Calculated properties

Within harmonic transition-state theory on RPBE//rev-vdW-DF2, the CHCHCH* fragmentation step giving C2H2* + CH* on a RhAl(110) slab with an Al/Rh mixed termination (remark: the saddle has no imaginary mode on a rigid slab; the barrier may be too low, as DFT didn't follow the whole path) is found to have a base-10 logarithm of the forward reaction rate constant in s⁻¹ at 200 °C of 0.2, a base-10 logarithm of the forward reaction rate constant in s⁻¹ at 300 °C of 2.5, a base-10 logarithm of the forward reaction rate constant in s⁻¹ at 400 °C of 4.1 and a log10 of the reverse rate coefficient in s⁻¹ per surface site at 300 °C, for unit coverages of the reacting species of 3.4.
An O atom (bonded to 2 In and 2 Ga; to 2 In and 1 Ga without the defect; 3.79 Å from the defect) at interstitial H (charge -1; as a hydroxyl; nearest metals Ga at 2.3 Å, Ga at 2.5 Å, In at 2.7 Å, Ga at 2.9 Å and In at 3.1 Å) in indium gallium oxide (amorphous, 1 In per 2 Ga) was studied in r2SCAN meta-GGA (remark: not checked against measurements; a learned potential made the glass; metals trap two of the electrons, and in HSE06 such forms are almost never as stable as charge +1; without the cell's charged background, about 0.2 eV higher per unit of positive charge; with the core hole its sign may differ), where its initial-state O 1s core-level binding energy shift relative to the O average in the defect-free film equals 0.57 eV and its initial-state O 1s core-level binding energy shift relative to the same atom in the defect-free structure equals 0.56 eV.
Within rev-vdW-DF2, CH2C(C)O adsorbed on the Ru (10-11) facet is found to have a Bader charge on the adsorbate (net) of -1.10 e, an adsorption-induced work function change at a coverage of one adsorbate per 0.93 nm² of -0.25 eV and a harmonic ν_max of the adsorbate of 3117 1/cm.
Within ωB97M-V/SMD//B3LYP-D4, the second intermediate in the aqueous cleavage of the Si-N bond of Si(NH2)2F-NHSiH3 (a cluster model of silicon nitride) by F⁻ (2 further explicit waters, etchant at 1 mol/L, associative path; at this point: adduct) is found to have a Wiberg index of the scissile Si–N bond to the leaving group of 0.74, an IAO-derived charge of the silicon center of 1.81 e, a leaving-nitrogen IAO charge of -1.19 e and a Si-O Wiberg bond order (new bond) of 0.72.
Ti substituting for Mo in free-standing monolayer 2H-MoTe2 was studied in r2SCAN+rVV10+SOC (remark: such values missed their lab check), where its (-/2-) defect level above the top of the valence band equals 1.05 eV, its (-/2-) defect level below the bottom of the conduction band equals -0.01 eV and its (-1/-2) charge transition level relative to the vacuum level equals -3.90 eV.
Within ωB97M-V//ωB97X-D3(BJ), the gas-phase dissociation Ru(allyl)Cl(CO)2⁺ → Ru(allyl)(CO)2⁺ + Cl (remark: not checked against measurements) is found to have an E_diss at 0 K of 2.13 eV.
Within r2SCAN+rVV10, a shorted capacitor of wurtzite Al0.67Sc0.33N (0001) on Ti-ended TiN(111) and under Ru(0001) (8 cation planes thick, ordered alloy with zigzag chains of the rarer cation, rock-salt TiN and hcp Ru strained to fit the film, abrupt single-domain model, polarized away from the top interface, planes counted from the interface that the polarization points away from) (remark: not checked against measurements; the bottom electrode is strained by up to 5.6%) is found to have a polar cation–anion offset (out of plane, cation plane no. 1) of 0.49 Å, a polar cation–anion offset (out of plane, cation plane no. 2) of 0.51 Å, a polar cation–anion offset (out of plane, cation plane no. 3) of 0.51 Å, a polar cation–anion offset (out of plane, cation plane no. 4) of 0.51 Å, a polar cation–anion offset (out of plane, cation plane no. 5) of 0.51 Å and a polar cation–anion offset (out of plane, cation plane no. 6) of 0.51 Å.
The band of the rock of CH3 bonded to C (mixed with the C-C stretch of CH3 bonded to C; the highest in wavenumber of 4 such; 4 modes per cell) at the reacting site after the step Hf(NEtMe)4 → Hf(NEtMe)3* + NEtMe* on bare α-quartz SiO2(0001), closed by siloxane bridges (cell area 1.4 nm²) was studied in r2SCAN+rVV10 (remark: not checked against measurements; the product may have lower forms), where its IR intensity per cell with the field normal to the surface equals 3.9 km/mol.
dissociation of adsorbed CH2NH into CHNH* and H* on Al-terminated θ-CuAl2(001) was studied in rev-vdW-DF2 (remark: not checked against measurements), where its ΔE_rxn (species adsorbed separately) equals 0.88 eV.
An O atom (neighbours Ga at 1.90 Å (which has 3 O), Ga at 1.92 Å (5 O), Zn at 2.04 Å (4 O); 3.08 Å from the defect) at an O vacancy holding one H (charge 0; as H on metal; the missing O was bonded to 2 Ga and 1 Zn; nearest metals Ga at 1.6 Å, Ga at 1.9 Å, Zn at 2.2 Å, Ga at 3.2 Å and Ga at 3.3 Å) in amorphous In-Ga-Zn-O (In:Ga:Zn = 1:3:2) was studied in HSE06 on r2SCAN geometries (remark: a learned potential made the glass; this form is never the stable one in HSE06), where its s-orbital spin population in the atom's PAW sphere equals 0.006 electrons and its atomic p spin population (PAW sphere) equals 0.082 electrons.
A C–C defect pair (C_Si–C_Si) in beta-Si3N4 (space group P63/m, hexagonal) (charge -1, spin 1/2, about C1 symmetry, nucleus: N with 1 C at 1.45 Å and 2 Si at 1.75 to 1.77 Å, 1.45 Å from the atom with the most spin) was studied in r2SCAN on HSE06 geometries (remark: this charge is never the stable one; in a test radical the isotropic part was over 25% off the all-electron value), where its isotropic ¹⁴N hfcc equals 6.35 MHz and its nitrogen-14 anisotropic hyperfine parameter (A∥ − a)/2 equals 3.97 MHz.
Within binary-encounter-Bethe (BEB) theory on Hartree-Fock orbitals with an ωB97M-V threshold, gaseous RuFCl3 (name: trichlorofluororuthenium) (remark: not checked against measurements; Hartree-Fock's electronic state may differ from DFT's; a ground state's spin is unsure) is found to have a σ_max (total electron-impact ionization) of 13.8 Å² and an electron energy at the peak of the ionisation cross section of 80 eV.
Tetrakis(dimethylamido)hafnium adsorbed on a full inhibitor layer of iodoethane (bound by EtI → C2H4* + I* + ½ H2; 2.7 per nm²), less one molecule per cell, on bare tungsten(110) (1.48 nm² supercell) was studied in transition-state theory on rev-vdW-DF2//r2SCAN+rVV10 (remark: not checked against measurements; the reference layer relaxed to a lower form; with estimated vibrations), where its Arrhenius activation energy of molecular desorption at 250 °C equals 0.74 eV, its log10 of the rate coefficient for molecular desorption in s⁻¹ at 150 °C equals 10.3, its log10 of the rate coefficient for molecular desorption in s⁻¹ at 250 °C equals 12.0 and its log10 of the rate coefficient for molecular desorption in s⁻¹ at 350 °C equals 13.1.
polar orthorhombic (Pca21) ZrO2 with Ba on 6.25% of the cation sites and compensating vacancies on 3.12% of the O sites ((001) thin film under -2% epitaxial strain, equal biaxial, one Zr30Ba2O62 SQS supercell, single-domain, Cartesian 1 along the longest lattice vector of the polar cell, 3 along +P with fluorite as the zero of polarization) was studied in r2SCAN+rVV10, where its elastic constant C33 without internal-strain relaxation equals 401 GPa.
Within LAK on r2SCAN geometries, an O atom (bonded to 1 In, 1 Ga and 1 Zn; 2.47 Å from the defect) at interstitial H (charge -1; as H on metal; nearest metals Zn at 1.7 Å, In at 2.0 Å, Ga at 2.4 Å, Zn at 3.0 Å and Ga at 3.1 Å) in amorphous InGaZnO4 (cooled at 3 K/ps) (remark: such values missed their lab check; a learned potential made the glass; usually not the lowest form at this charge) is found to have a ¹⁷O quadrupolar coupling constant C_Q of 5.09 MHz.
the gas-phase dissociative ionization e⁻ + AlH(NMe3) → AlH⁺ + NMe3 + 2 e⁻ was studied in CCSD(T)//ωB97X-D3(BJ) (remark: not checked against measurements), where its thermodynamic energy threshold E_thr at 0 K equals 9.04 eV.